Calculated properties

Crystal & Symmetry & Theory & ΔEf [eV atom⁻¹] \\
\hline
dehydroxylated pyrophyllite (Al2Si4O11) & P-1 & rVV10 & -2.95 \\